clean (001) surface of C54-phase TiSi<sub>2</sub> compared with an amorphous SiO<sub>2</sub> surface bearing 4.1 OH/nm², initial uptake of dichlorobis(cyclopentadienyl)hafnium with no inhibitor, 10 Pa precursor partial pressure / transition-state theory on optB88-vdW//r²SCAN+rVV10 (no better than guessing on published processes) (remark: r2SCAN+rVV10 missed its lab check on sticking probabilities; first steps on ideal surfaces, not a film's selectivity; one patch of a glass that a learned potential made; the limits are for a further step that takes 1 s or no time; the reference surface relaxed to a lower form; the slab has a lower form; this approach missed its lab check on selectivity; uptake on SiO2 may be too low; uptake on TiSi2(001) may be too high) / lower bound on log₁₀(r_TiSi<sub>2</sub>(001)/r_SiO<sub>2</sub>) at 150 °C 0.0 / upper limit of log10 of the uptake rate on TiSi<sub>2</sub>(001) over that on SiO<sub>2</sub> at 150 °C 1.1